{"formula": "gaseous [LiEt]2", "xc": "PBE0-D3(BJ)", "shortest Li-C distance (centre to ligand) [Å]": 2.095, "longest Li-C distance (centre to ligand) [Å]": 2.112, "intrinsic atomic orbital charge on the central Li [e]": 0.82, "Bader charge on the central Li [e]": 0.88, "distance between the two central atoms [Å]": 2.167}